Simulation summary

compound & symmetry & system & functional & result & experiment \\
\hline
Cs2AgPCl6 & P4/mmm & at 6 GPa & LDA & D(E) averaged from about 0.2 eV below to about 0.2 eV above E$_{F}$ 0.126 states/eV per atom & - \\
NaBiO2 & P4mm & at 5 GPa & HSE06@PBE & computed direct band gap 1.838 eV & - \\
Ag4PdCuSn2 & Pm & +1.5% biaxial strain in the (001) plane, other dimensions held & vdW-DF-C09 & D(E) averaged from about 0.2 eV below to about 0.2 eV above E$_{F}$ 0.300 states/eV per atom & - \\
rhombohedral zinc silicon nitride & R3m & -2.4% biaxial strain parallel to (0001), zero out-of-plane strain & PBEsol & computed energy gap 0.83 eV & - \\
Mg2CdZnS4 & Pm & +2.25% biaxial strain in the (010) plane & PBEsol & cell length a 7.028 angstrom; unit cell dimension b 3.892 angstrom; lattice constant c 7.069 angstrom; mass density 3.235 g/cm^3; average nearest-neighbor distance 2.414 angstrom; minimum distance from Zn to its nearest neighbors 2.364 angstrom & - \\
NbMo3N4 & P2/m & - & PBEsol & D(E) averaged from about 0.2 eV below to about 0.2 eV above E$_{F}$ 0.475 states/eV per atom & - \\
orthorhombic HfNb$_{2}$WN$_{4}$ & Pmm2 & - & PET-MAD-S 1.6 (machine-learned potential) & Voigt–Reuss–Hill shear modulus 174.5 GPa; Young's modulus (Voigt–Reuss–Hill average) 427.4 GPa & - \\
rhombohedral Nb$_{5}$C$_{2}$N$_{3}$ & R$\bar{3}$m & - & rSCAN & volume 10.9 Å³/atom & - \\
trigonal B$_{2}$AlP$_{2}$As & P3m1 & +2.4% strain along [0001], no Poisson relaxation & GW (G0W0@PBE) & computed direct band gap 2.411 eV & - \\
ordered In0.5Al0.5GaS3 & Cm & - & PBEsol & minimum distance from Al to its nearest neighbors 2.375 angstrom; d$_{max}$ from Al to its first coordination shell 2.549 angstrom & - \\
trigonal LiSrVF$_{6}$ & P$\bar{3}$1c & - & PBE+U & cell length a 5.304 angstrom; lattice constant c 10.55 angstrom & a = 5.202, c = 10.39 Å (LiCaAlF6 type) \\
hexagonal Li$_{2}$AuAgSn$_{2}$ & P$\bar{6}$m2 & under biaxial strain of -1% in the (0001) plane & LDA & cell length a 4.586 angstrom; lattice constant c 5.962 angstrom; mass density 8.503 g/cm^3; average nearest-neighbor distance 2.754 angstrom; minimum distance from Sn to its nearest neighbors 2.648 angstrom; d$_{max}$ from Sn to its first coordination shell 3.042 angstrom & - \\